Calculated properties

monoclinic HfO2 (space group P21/c), Ca on Hf's site next to interstitial Li | HSE06 (remark: shallow levels aren't counted) | lowest stable q: -1 e
ordered Hf0.5Zr0.5O2 (space group Pc), Al_Hf–Sc_Hf center, ordered alloy phase | HSE06 (remark: shallow levels aren't counted) | lowest stable q: -2 e
β-Si3N4, Ge_Si–Mg_Si center | HSE06 (remark: Ge_Si–Mg_Si(-4) has rearranged away from the named sites; some electrons of Ge_Si–Mg_Si(-4) may be the host's own; Ge_Si–Mg_Si(-4) may not be converged; shallow levels aren't counted) | lowest stable q: -4 e
β-Ga2O3 (space group C2/m), vacancy of Ga next to a vacancy of O | HSE06 (remark: v_Ga–v_O can rearrange into a lower defect; shallow levels aren't counted) | lowest stable q: -1 e